Simulation summary

BONH₂ (P1, no. 1); DFT-r2SCAN; magnetic moment: 0.00 Bohr magnetons per atom